DFT results

When magnesium replacing hafnium next to an oxygen vacancy defect (MgHf–VO) in monoclinic HfO2 (on the O site with 3 Hf neighbours at a mean 2.08 Å, net spin 0 μB at charge 0 and 1 μB at charge -1, in a metastable form at charge 0) is calculated with HSE06 (remark: such energies were too low in their lab check), the vertical emission energy if radiative (electron capture at charge 0) is 0.14 eV and the vertical photoionization energy (electron release from charge -1) is 2.51 eV.

When iridium replacing titanium (IrTi) in rutile TiO2 (net spin 3 μB at charge +2 and 2 μB at charge +1) is calculated with DD-r²SCAN (remark: depends on the cell's size; the host also self-traps holes; such values missed their lab check), the vertical emission energy if radiative (hole capture at charge +1) is 0.30 eV and the vertical photoionization energy (hole release from charge +2) is 1.94 eV.

We ran HISS on substitutional aluminum next to an interstitial iron atom (Al_Si–Fe_i) in Si-I (net spin 4 μB at charge +1 and 3 μB at charge 0) (remark: such values missed their lab check) and found that its vertical emission energy if radiative (electron capture at charge +1) is 1.03 eV, its vertical photoionization energy (electron release from charge 0) is 1.24 eV, its vertical emission energy if radiative (hole capture at charge 0) is 0.18 eV and its vertical photoionization energy (hole release from charge +1) is 0.39 eV.

We ran HSE06 on magnesium replacing gallium next to zinc replacing gallium (MgGa–ZnGa) in α-GaN (net spin 1 μB at charge -1 and 0 μB at charge -2) (remark: the pair isn't bound at some charges; such energies were too low in their lab check) and found that its vertical emission energy if radiative (electron capture at charge -1) is 1.66 eV, its vertical photoionization energy (electron release from charge -2) is 2.59 eV, its vertical emission energy if radiative (hole capture at charge -2) is 0.63 eV and its vertical photoionization energy (hole release from charge -1) is 1.55 eV.

When magnesium replacing zinc next to nitrogen replacing oxygen (MgZn–NO) in InGaZnO4 [No. 10] (with its cations ordered, on the O site with 2 Ga + 2 Zn neighbours at a mean 2.03 Å, net spin 1 μB at charge +2 and 0 μB at charge +1, in a metastable form at charge +2) is calculated with r²SCAN (remark: one charge is never the lowest (negative U); the pair isn't bound at some charges; such energies were too low in their lab check), the vertical emission energy if radiative (electron capture at charge +2) is 0.36 eV and the vertical photoionization energy (hole release from charge +2) is 1.43 eV.

We ran HISS on an aluminum vacancy defect (VAl) in rhombohedral LaAlO3 (net spin 3 μB at charge +2 and 2 μB at charge +1) (remark: the same atoms are lower as another defect; the spin is unsure; such values missed their lab check) and found that its vertical emission energy if radiative (electron capture at charge +2) is 3.48 eV and its vertical photoionization energy (hole release from charge +2) is 2.68 eV.

We ran HSE06 on phosphorus replacing silicon next to phosphorus replacing silicon (PSi–PSi) in alpha-quartz SiO2 (net spin 1 μB at charge +1 and 0 μB at charge 0) (remark: one charge is never the lowest (negative U); such energies were too low in their lab check) and found that its vertical emission energy if radiative (electron capture at charge +1) is 1.72 eV, its vertical photoionization energy (electron release from charge 0) is 6.16 eV, its vertical emission energy if radiative (hole capture at charge 0) is 1.66 eV and its vertical photoionization energy (hole release from charge +1) is 6.11 eV.

When copper replacing indium (CuIn) in zinc-blende InP [No. 216] (net spin 2 μB at charge 0 and 1 μB at charge -1) is calculated with r²SCAN (remark: such energies were too low in their lab check), the vertical emission energy if radiative (electron capture at charge 0) is 0.73 eV, the vertical photoionization energy (electron release from charge -1) is 0.87 eV, the vertical emission energy if radiative (hole capture at charge -1) is 0.16 eV and the vertical photoionization energy (hole release from charge 0) is 0.30 eV.

We ran HSE06 on carbon replacing lanthanum (CLa) in A-La2O3 (net spin 1 μB at charge 0 and 0 μB at charge -1, in a metastable form at charge 0) (remark: it has rearranged away from the named sites; one charge is never the lowest (negative U); the host also self-traps holes; such energies were too low in their lab check) and found that its vertical emission energy if radiative (hole capture at charge -1) is 0.75 eV and its vertical photoionization energy (hole release from charge 0) is 4.57 eV.

When magnesium replacing gallium next to a gallium vacancy defect (MgGa–VGa) in β-Ga2O3 [No. 12] (on the Ga site with 4 O neighbours at a mean 1.84 Å and the Ga site with 4 O neighbours at a mean 1.84 Å, net spin 2 μB at charge +2 and 1 μB at charge +1) is calculated with r²SCAN (remark: the same atoms are lower as another defect; one charge would lose its carrier to a band; such energies were too low in their lab check), the vertical emission energy if radiative (electron capture at charge +2) is 2.06 eV.

We ran HSE06 on boron replacing silicon next to magnesium replacing silicon (BSi–MgSi) in 4H-SiC [No. 186] (on the quasi-cubic site of Si and the quasi-cubic site of Si, net spin 3 μB at charge 0 and 2 μB at charge -1, in a metastable form at charge -1) (remark: the spin is unsure; such energies were too low in their lab check) and found that its vertical emission energy if radiative (electron capture at charge 0) is 2.16 eV, its vertical photoionization energy (electron release from charge -1) is 2.75 eV, its vertical emission energy if radiative (hole capture at charge -1) is 0.39 eV and its vertical photoionization energy (hole release from charge 0) is 0.98 eV.

We ran r²SCAN on lead replacing zirconium (PbZr) in monoclinic ZrO2 [No. 14] (net spin 0 μB at charge 0 and 1 μB at charge -1) (remark: one charge is never the lowest (negative U); such energies were too low in their lab check) and found that its vertical emission energy if radiative (electron capture at charge 0) is 0.66 eV and its vertical photoionization energy (electron release from charge -1) is 2.68 eV.

We ran HSE06 on carbon replacing oxygen next to an interstitial hydrogen atom (C_O–H_i) in alpha-Al2O3 [No. 167] (net spin 0 μB at charge +3 and 1 μB at charge +2, in a metastable form at charge +2) (remark: it has rearranged away from the named sites; one charge is never the lowest (negative U); such energies were too low in their lab check) and found that its vertical emission energy if radiative (electron capture at charge +3) is 1.21 eV and its vertical photoionization energy (hole release from charge +3) is 6.90 eV.

When a vacancy of Sc in cubic Sc2O3 [Ia-3] (on the Sc site with 6 O neighbours at a mean 2.12 Å, net spin 1 μB at charge -2 and 0 μB at charge -3) is calculated with DD-r²SCAN (remark: one charge is never the lowest (negative U); such values missed their lab check), the vertical emission energy if radiative (electron capture at charge -2) is 3.19 eV, the vertical photoionization energy (electron release from charge -3) is 5.90 eV, the vertical emission energy if radiative (hole capture at charge -3) is 0.82 eV and the vertical photoionization energy (hole release from charge -2) is 3.52 eV.

We ran HISS on gold replacing hafnium (AuHf) in HfZrO4 [No. 7] (net spin 1 μB at charge 0 and 0 μB at charge -1) (remark: such values missed their lab check) and found that its vertical emission energy if radiative (electron capture at charge 0) is 3.30 eV and its vertical photoionization energy (electron release from charge -1) is 5.80 eV.

We ran HISS on nickel replacing zinc (NiZn) in zincite (ZnO) (net spin 3 μB at charge +1 and 2 μB at charge 0) (remark: such values missed their lab check) and found that its vertical emission energy if radiative (electron capture at charge +1) is 1.25 eV, its vertical photoionization energy (electron release from charge 0) is 3.34 eV, its vertical emission energy if radiative (hole capture at charge 0) is 0.12 eV and its vertical photoionization energy (hole release from charge +1) is 2.21 eV.